PBE gives HfC2 [P6/mmm, #191] a volume of 10 Å³/atom.
PBE predicts that KLaSn2O6 [P4/mmm] (-1% biaxial strain in the (110) plane) has a mean electron effective mass of 0.21 m_e.